crystal, symmetry, case, functional, remark, result
Ba3LaO4, I4/mmm, "(100) surface, 5.4 Å film", DFT (r2SCAN), -, DOS within ~0.2 eV of E_F 0.405 states/eV per atom
MgSc2In, Cmcm, "Pb substituting for In, 1 in 12", r2SCAN+rVV10+SOC, doubtful: it includes the strain energy of another functional's geometry, ΔE_sub 0.06 eV
NbAlO4(010) surface, P21212, 7.4 Å slab, HSEsol, -, electron affinity χ 3.69 eV
GeSbTe3, -, "arsenic substituting for germanium (AsGe) in a sheet, x_As = 25%", DFT (LDA), doubtful, workfunction 4.96 eV